Computed values

PBEsol run on rutile-type ZrO2 in No. 136 finished: relative energy E_rel (reference: P3121 structure) = -304.4 meV per atom
r²SCAN run on β-B2O3 in No. 36 finished: relative energy E_rel (reference: P3121 structure) = 6.06 meV per atom